{"compound": "Fe2Co3Si", "space_group": "P-3m1, #164", "method": "PBEsol", "elastic constant C13 [GPa]": 133.4, "elastic constant C33 [GPa]": 400.9, "elastic constant C44 [GPa]": 80.47, "largest spin moment on one atom [μB]": 2.718, "Poisson's ratio (Hill average)": 0.315, "longitudinal speed of sound in a polycrystal [km/s]": 6.484}
{"compound": "CaMg5As4", "space_group": "P-3m1, #164", "method": "PBEsol", "elastic constant C13 [GPa]": 28.34, "elastic constant C33 [GPa]": 90.71, "elastic constant C44 [GPa]": 32.51, "Poisson's ratio (Hill average)": 0.263, "longitudinal speed of sound in a polycrystal [km/s]": 5.235, "transverse speed of sound in a polycrystal [km/s]": 2.970}
{"compound": "Zr2VIn3", "space_group": "R-3m, #166", "method": "HSE06", "elastic constant C13 [GPa]": 55.34, "elastic constant C33 [GPa]": 199.4, "elastic constant C44 [GPa]": 77.01, "largest spin moment on one atom [μB]": 2.465, "Poisson's ratio (Hill average)": 0.217, "longitudinal speed of sound in a polycrystal [km/s]": 5.032}
{"compound": "La2Ru3Mn", "space_group": "R-3m", "method": "PBEsol", "elastic constant C13 [GPa]": 110.1, "elastic constant C33 [GPa]": 178.5, "elastic constant C44 [GPa]": 16.69, "largest spin moment on one atom [μB]": 3.069, "Poisson's ratio (Hill average)": 0.441, "longitudinal speed of sound in a polycrystal [km/s]": 4.061}
{"compound": "CsNa2BN2", "space_group": "I4/mmm, #139", "method": "PBEsol", "elastic constant C13 [GPa]": 30.07, "elastic constant C33 [GPa]": 64.95, "elastic constant C44 [GPa]": 17.28, "Poisson's ratio (Hill average)": 0.290, "longitudinal speed of sound in a polycrystal [km/s]": 4.452, "transverse speed of sound in a polycrystal [km/s]": 2.422}
{"compound": "Cu2AuIn", "space_group": "P4/mmm", "method": "r2SCAN", "elastic constant C13 [GPa]": 122.9, "elastic constant C33 [GPa]": 140.1, "elastic constant C44 [GPa]": 62.73, "Poisson's ratio (Hill average)": 0.378, "longitudinal speed of sound in a polycrystal [km/s]": 3.863, "transverse speed of sound in a polycrystal [km/s]": 1.711}
{"compound": "scandium tantalate", "space_group": "I-4m2, #119", "method": "LDA", "elastic constant C13 [GPa]": 131.2, "elastic constant C33 [GPa]": 187.6, "elastic constant C44 [GPa]": 26.08, "Poisson's ratio (Hill average)": 0.371, "longitudinal speed of sound in a polycrystal [km/s]": 6.363, "transverse speed of sound in a polycrystal [km/s]": 2.881}
{"compound": "CaAl2C2", "space_group": "P-3m1, #164", "method": "PBEsol", "elastic constant C13 [GPa]": 49.13, "elastic constant C33 [GPa]": 244.4, "elastic constant C44 [GPa]": 108.9, "Poisson's ratio (Hill average)": 0.165, "longitudinal speed of sound in a polycrystal [km/s]": 9.572, "transverse speed of sound in a polycrystal [km/s]": 6.066}
{"compound": "Sr2BiCl", "space_group": "R-3m", "method": "PBEsol", "elastic constant C13 [GPa]": 17.70, "elastic constant C33 [GPa]": 22.21, "elastic constant C44 [GPa]": 17.43, "Poisson's ratio (Hill average)": 0.279, "longitudinal speed of sound in a polycrystal [km/s]": 2.776, "transverse speed of sound in a polycrystal [km/s]": 1.538}
{"compound": "HfMo3S5Te3", "space_group": "P3m1, #156", "method": "rVV10", "elastic constant C13 [GPa]": 15.22, "elastic constant C33 [GPa]": 59.73, "elastic constant C44 [GPa]": 11.70, "largest spin moment on one atom [μB]": 0.126, "Poisson's ratio (Hill average)": 0.289}
{"compound": "GeBi2S4", "space_group": "R-3m", "method": "rVV10", "elastic constant C13 [GPa]": 24.45, "elastic constant C33 [GPa]": 48.94, "elastic constant C44 [GPa]": 23.73, "Poisson's ratio (Hill average)": 0.247}
{"compound": "Mg3Zn5S5Se3", "space_group": "P3m1, #156", "method": "PBEsol", "elastic constant C13 [GPa]": 40.81, "elastic constant C33 [GPa]": 113.1, "elastic constant C44 [GPa]": 20.46, "Poisson's ratio (Hill average)": 0.330, "longitudinal speed of sound in a polycrystal [km/s]": 5.054, "transverse speed of sound in a polycrystal [km/s]": 2.546}